DFT results

Compound, Space group, Case, Functional, Remark, Result
monoclinic MgY2HfO6, "P2_1/c, monoclinic", "neutral missing Y atom, supercell of 40 atoms", HLE16, -, net spin magnetic moment per cell 3.001 Bohr magnetons; max. atomic spin moment ms 0.752 Bohr magnetons
monoclinic ordered Mg0.2Cd0.8Se0.2Te0.8, "Cm, monoclinic", "neutral interstitial H atom, supercell of 30 atoms", AK13, -, net spin magnetic moment per cell 1 Bohr magnetons; max. atomic spin moment ms 0.276 Bohr magnetons
trigonal Sr3Ga3Ge2TaO14, "P321, trigonal", "Fe substituting for Ge, 1/4 substitution", DFT (PBEsol), -, net spin magnetic moment per cell 4 Bohr magnetons; max. atomic spin moment ms 2.763 Bohr magnetons
trigonal CsMgTlCl6, "P312, trigonal", "S substituting for Cl, 1/18 substitution", DFT (PBEsol), -, net spin magnetic moment per cell 1 Bohr magnetons; max. atomic spin moment ms 0.671 Bohr magnetons
monoclinic RbAuZnS2, "C2/m, monoclinic", "Br substituting for S, 1/12 substitution", DFT (PBEsol), -, net spin magnetic moment per cell 1 Bohr magnetons; max. atomic spin moment ms 0.172 Bohr magnetons
Co2AgCu2, R3m, "Al substituting for Cu (next to 6 Co and 6 Cu), 1 in 14", BEEF-vdW, doubtful, net spin magnetic moment per cell 21.84 Bohr magnetons
B-V2O5, -, "Se substituting for vanadium, 1/8 substitution", WC, -, net spin magnetic moment per cell 0.985 Bohr magnetons; max. atomic spin moment ms 0.182 Bohr magnetons
tetragonal Rb2NiF4, "I4/mmm, tetragonal", "Al substituting for Ni, 1/4 substitution", r2SCAN+rVV10, -, net spin magnetic moment per cell 1.002 Bohr magnetons; max. atomic spin moment ms 1.717 Bohr magnetons
SnSi5C6, P-4m2, "neutral Sn vacancy, 48-atom cell", DFT (LDA), "doubtful: the moment doesn't fit the electron count, so bands are partly filled on this k-mesh", net spin magnetic moment per cell 0.998 Bohr magnetons; max. atomic spin moment ms 0.091 Bohr magnetons
ZnGa2SnN4, Pmm2, "neutral N interstitial, 32-atom cell", r2SCAN+rVV10, -, net spin magnetic moment per cell 1.031 Bohr magnetons; max. atomic spin moment ms 0.237 Bohr magnetons
ilmenite-type CaSnO3, -, "Mo substituting for Ca, 1/8 substitution", DFT (PBEsol), "doubtful: the moment doesn't fit the electron count, so bands are partly filled on this k-mesh", net spin magnetic moment per cell 2.963 Bohr magnetons; max. atomic spin moment ms 1.827 Bohr magnetons
cubic Rb2NaTlF6, "Fm-3m, cubic", "Sn substituting for Tl, 1/4 substitution", DFT (r2SCAN), doubtful, net spin magnetic moment per cell 0.408 Bohr magnetons; max. atomic spin moment ms 0.033 Bohr magnetons
α-K2ZnBr4, "P2_1/m, monoclinic", "Cu substituting for Zn, 12.5% Cu doping", vdW-DF2, -, net spin magnetic moment per cell 1.017 Bohr magnetons; max. atomic spin moment ms 0.420 Bohr magnetons
tetragonal Li2CaHfF8, "I-4, tetragonal", "neutral interstitial H atom, supercell of 24 atoms", r2SCAN+rVV10, -, net spin magnetic moment per cell 1 Bohr magnetons; max. atomic spin moment ms 0.719 Bohr magnetons
trigonal Pm2O3, "P-3m1, trigonal", "neutral native Pm interstitial, supercell of 30 atoms", DFT (r2SCAN), doubtful; 4f moments left out, net spin magnetic moment per cell 0.627 Bohr magnetons; max. atomic spin moment ms 0.228 Bohr magnetons
MgHgSi2P4, I-4, "Ag substituting for Mg, 1 in 8", DFT (r2SCAN), -, net spin magnetic moment per cell 1 Bohr magnetons; max. atomic spin moment ms 0.123 Bohr magnetons
rhombohedral CrGaB2O6, "R-3, rhombohedral", "H substituting for O, 1/24 substitution", DFT (PBEsol), -, net spin magnetic moment per cell 13 Bohr magnetons; max. atomic spin moment ms 3.461 Bohr magnetons
corundum-type In2O3, R-3c, "V substituting for In, 1 in 16", r2SCAN+D3(BJ)-ATM, -, net spin magnetic moment per cell 1.926 Bohr magnetons; max. atomic spin moment ms 1.599 Bohr magnetons
rhombohedral Sr4IrO6, "R-3c, rhombohedral", "Sn substituting for Ir, 1/4 substitution", DFT (PBEsol), -, net spin magnetic moment per cell 3 Bohr magnetons; max. atomic spin moment ms 0.533 Bohr magnetons
rhombohedral LiLa2FeO6, "R-3, rhombohedral", "Pd substituting for Li, 1/4 substitution", r2SCAN+rVV10, not the ground state, net spin magnetic moment per cell 15 Bohr magnetons; max. atomic spin moment ms 3.159 Bohr magnetons
monoclinic BaCrSeO6, "C2, monoclinic", "neutral missing O atom (site 3 of 3), supercell of 27 atoms", MS0, -, net spin magnetic moment per cell 4 Bohr magnetons; max. atomic spin moment ms 1.917 Bohr magnetons
triclinic NaAuI4O12, "P1, triclinic", "Ti substituting for I (site 2 of 4), 1/8 substitution", DFT (r2SCAN), -, net spin magnetic moment per cell 1 Bohr magnetons; max. atomic spin moment ms 0.270 Bohr magnetons
NiCr2TiO6, R3, "Zr substituting for Ti, 1 in 4", Hartree-Fock, -, net spin magnetic moment per cell 16 Bohr magnetons; max. atomic spin moment ms 2.750 Bohr magnetons
tetragonal K2MgCl2I2, "I4/mmm, tetragonal", "Te substituting for Cl, 1/10 substitution", DFT (LDA), -, net spin magnetic moment per cell 1 Bohr magnetons; max. atomic spin moment ms 0.600 Bohr magnetons